DFT results

compound	case	functional	remark	energy of the parent bulk crystal relative to the bulk monoclinic (P21/c) phase [meV per cation]
vacuum-separated HfO2 (112) slab containing 8 cation planes and constructed from the tetragonal structure (space group P42/nmc)	reference cell for hkl: 3.6 × 3.6 × 5.2 Å, adsorbate loading per face: 3 HCl per 36 Å²	PBEsol on r2SCAN+rVV10 geometries	not checked against measurements	134.8
unsupported (011) nanosheet comprising 8 cationic layers of orthorhombic Pca21-ZrO2	polar axis [001], H2O-covered surfaces (5 H2O/38 Å² each)	r2SCAN on r2SCAN+rVV10 geometries	not checked against measurements	50.0